vdW-DF-cx gives MgPdGa (10-10) (P-62m, #189) (14.9 Å thick) a work function Φ of 4.00 eV.
HISS gives Fe2Al (1 1 0) (I4/mmm, #139) (10.1 Å thick) a work function Φ of 4.45 eV.
DFT (PBEsol) gives a neutral V-on-Te antisite in a sheet of Hf2VS4Te2 (27-atom cell) (remark: doubtful) a work function Φ of 4.83 eV.
DFT (PBEsol) gives LaCo2AsN (1 0 0) (Cmcm, #63) (3.7 Å thick) a work function Φ of 3.45 eV.
r2SCAN meta-GGA gives the (110) surface of LuPb2 (I4/mmm) (10.9 Å film) a work function Φ of 3.87 eV.
HISS predicts that the (001) surface of MnNi5Zn6 (Immm) (11.3 Å film) has a work function Φ of 4.36 eV.
r2SCAN+D3(BJ) gives Ta3W2C5 (0 1 0) (Immm, #71) (8.8 Å thick) a work function Φ of 3.85 eV.
DFT (PBEsol) gives CaScHf2N4 (1 1 0) (Imma, #74) (6.9 Å thick) a work function Φ of 2.32 eV.
r2SCAN meta-GGA predicts that Mg4Sc5Ni (1 0 1) (P4/mmm, #123) (12.6 Å thick) has a work function Φ of 3.44 eV.
r2SCAN meta-GGA predicts that IrGe2 (1 1 0) (Fm-3m, #225) (16.7 Å thick) has a work function Φ of 4.74 eV.
DFT (PBEsol) predicts that Nb5Sn (1 0 0) (Cmmm, #65) (6.9 Å thick) has a work function Φ of 4.70 eV.
HSE03+SOC predicts that RhNiAl2 (1 1 0) (Fm-3m, #225) (16.6 Å thick) has a work function Φ of 4.91 eV.
DFT (PBEsol) predicts that TiTa2Ge2 (1 0 0) (P4/mbm, #127) (10.1 Å thick) has a work function Φ of 4.36 eV.
HSE03 gives the (101) surface of TiTa (P4/mmm) (10.3 Å film) a work function Φ of 3.40 eV.
DFT (PBEsol) gives a slab cut parallel to the (010) plane of Nb3MoRu2 (approx. thickness: 13 Å, orientation: {110} (parent cubic basis)) a work function Φ of 4.53 eV.
HSEsol predicts that Ti5WGe2Si2 (1 0 0) (Cmmm, #65) (3.5 Å thick) has a work function Φ of 3.98 eV.
r2SCAN meta-GGA predicts that the (11-20) surface of BaAgZn2 (R-3m) (9.0 Å film) has a work function Φ of 2.84 eV.
r2SCAN meta-GGA predicts that a slab cut parallel to the (110) plane of Pd2Au8Ag (thickness t ≈ 8 Å (ordered-cell indices)) has a work function Φ of 5.02 eV.
r2SCAN meta-GGA gives the (11-20) surface of HfNbWC3 (P3m1) (6.3 Å film) a work function Φ of 3.77 eV.
HSE12 predicts that a slab cut parallel to the (110) plane of Zr2MnRh (about 11 Å thick, with nickel in place of the outermost manganese) has a work function Φ of 4.01 eV.
rev-vdW-DF2 predicts that FeAlGe (0 0 1) (P4/nmm, #129) (10.9 Å thick) has a work function Φ of 4.25 eV.
r2SCAN meta-GGA gives the (110) surface of RhNiZn2 (Fm-3m) (4.1 Å film) a work function Φ of 4.65 eV.
r2SCAN+SOC gives Sc3HfCu2 (1 1 0) (P4/mmm, #123) (4.5 Å thick) a work function Φ of 3.29 eV.
DFT (PBEsol) predicts that Ir3Rh5 (1 1 0) (P4/mmm, #123) (3.8 Å thick) has a work function Φ of 5.50 eV.